{"compound": "Nb3O8Ti", "space_group": "No. 12", "method": "MACE-MPA-0 (machine-learned potential)", "atomic volume [Å3/atom]": 12}